{"formula": "TaCl₅/Rh(111), clean surface", "case": "coverage 1.01 per nm², intact", "xc": "rev-vdW-DF2", "shortest Ta_ads–Rh_surf bond distance [Å]": 2.48}